First-principles data

Co replacing Ni at the (111) twin boundary in NiSi with the MnP structure, solute concentration at the boundary of 1 atom/1.14 nm²
functional: RPBE
remark: not checked against measurements
min E<sub>seg</sub> vs. substitutional solute in bulk NiSi (E<sub>seg</sub> < 0: segregation favored): 0.04 eV